{"formula": "orthorhombic HfWTi2O8", "sg": "Cmmm, No. 65", "case": "-3% uniaxial deformation along [100], cell otherwise fixed", "xc": "r²SCAN", "net magnetization [Bohr magnetons per atom]": 0.2}
{"formula": "AgZnFeF6", "sg": "P321", "xc": "PBE+U", "net magnetization [Bohr magnetons per atom]": 0.2}
{"formula": "orthorhombic VAsBr", "sg": "Cmmm, No. 65", "case": "under an applied pressure of 4 GPa", "xc": "HSE03", "net magnetization [Bohr magnetons per atom]": 0.1}
{"formula": "monoclinic RuCoNi", "sg": "C2/m, No. 12", "xc": "r²SCAN", "remark": "doubtful: two programs disagree under PBEsol", "net magnetization [Bohr magnetons per atom]": 1.0}